Relaxed structures from a DFT study of the aqueous cleavage of the Si-O bond of SiF3-OPO(OH)2 (a cluster model of phosphosilicate glass) by HF2⁻; 3 further explicit waters

They can include metastable forms and fragments. Learned potentials proposed many of the starting structures.

An intermediate (5 F, 9 H, 7 O, 1 P and 1 Si atoms, charge -1, singlet), relaxed in B3LYP-D4 in a continuum of water:
23
pbc="F F F"
O 1.081 0.381 -2.379
P -0.13 0.062 -1.461
O -1.182 1.167 -1.756
O -0.738 -1.309 -1.886
O 0.297 -0.016 -0.027
Si 0.432 0.372 1.73
F 0.505 -1.32 1.998
F 0.595 0.666 3.376
F -1.276 0.296 1.869
F 0.336 2.016 1.373
F 2.132 0.41 1.516
O -2.995 1.25 0.036
O 3.129 0.932 -0.968
O -0.343 -2.998 0.002
H -1.972 1.2 -1.092
H -0.608 -2.042 -1.172
H -1.157 -3.428 0.31
H 3.371 1.871 -1.001
H -3.712 0.611 -0.104
H 2.815 0.775 -0.047
H -0.052 -2.425 0.749
H -2.467 0.895 0.788
H 1.941 0.636 -1.857

The reactants' complex (5 F, 9 H, 7 O, 1 P and 1 Si atoms, charge -1, singlet), relaxed in B3LYP-D4 in a continuum of water:
23
pbc="F F F"
O 0.67 1.906 -2.686
P 0.095 1.356 -1.438
O -0.043 2.483 -0.348
O -1.182 0.54 -1.554
O 1.151 0.311 -0.764
Si 2.566 0.158 -0.061
F 2.843 -1.352 0.313
F 2.738 1.057 1.228
F 3.738 0.587 -1.043
F -2.731 0.163 0.228
F 0.592 -0.712 2.121
O -0.922 1.583 1.917
O -1.115 -1.97 1.011
O -0.613 -2.226 -1.625
H -0.384 2.169 0.563
H -2.059 0.349 -0.547
H -0.843 -2.175 0.074
H -1.737 1.153 1.597
H -0.321 0.831 2.107
H -0.128 -1.285 1.629
H -1.842 -1.324 0.898
H 0.322 -2.334 -1.858
H -0.795 -1.27 -1.76
